Crystal  Symmetry  Case  Method  Result
hexagonal FeB₂ (iron diboride)  #191  -  PBEsol+SOC  density of states within about 0.2 eV of the Fermi energy 0.652 states/eV per atom; largest local magnetic moment (spin contribution) 0.566 Bohr magnetons; maximum absolute m_orb over all atomic sites 0.016 Bohr magnetons
tetragonal AuPd₄  #139  -  PBEsol  volume per atom 15.0 Å³ per atom
tetragonal Pd₁₂InSn₂  #87  -  PBEsol  volume per atom 15.4 Å³ per atom
orthorhombic SnCdZnSe₃  #44  -  PBEsol  enthalpy of formation -0.39 eV atom⁻¹
hexagonal Nb₆FeAl₂  #189  -  r2SCAN+rVV10  volume per atom 16.7 Å³ per atom
triclinic Ta₄Nb₇  #2  -1% equibiaxial strain in (001)  r2SCAN  lattice constant a 2.840 Å; lattice parameter b 7.118 Å; c lattice constant 9.899 Å; crystallographic density Dx 11.58 g/cm^3; nearest-neighbor distance averaged over all atoms 2.825 Å; minimum distance from Nb to its nearest neighbors 2.803 Å
Sc2TaN3O  Immm  -  MACE-MPA-0 (machine-learned potential)  frequency of the lowest Γ-point optical mode (negative values denote imaginary frequencies) -219.5 cm-1
trigonal MnPdPtO₆  #163  magnetic moments reversed on every other (0001) plane  LDA+U  largest local magnetic moment (spin contribution) 3.057 Bohr magnetons
cubic AgBC₄As₄  #215  -  HSE03  effective mass of electrons 1.75 m_0
tetragonal SrGa₆  #123  -  r2SCAN  density of states within about 0.2 eV of the Fermi energy 0.306 states/eV per atom
SrBPO5  P3221  on the lattice of BaBPO5  LC-ωPBE  strong-absorption edge at α = 10 × 10⁴ cm⁻¹ 14.30 eV; optical reflectance for 589 nm light 3.389 %; optical constant n at 589 nm 1.451; imaginary part of the refractive index at 589 nm 0.000; optical constant n at 193 nm 1.488; imaginary part of the refractive index at 193 nm 0.000
tetragonal O (oxygen)  #136  external pressure of 3 GPa  TASK  largest local magnetic moment (spin contribution) 0.840 Bohr magnetons